DFT results

HSE06 gives ordered Hf0.5Zr0.5STe0.25Se0.75 in #1 a calculated band gap of 2.03 eV.
r²SCAN+D4 gives In2SeS in P-3m1 an effective mass of electrons of 0.13 m_0.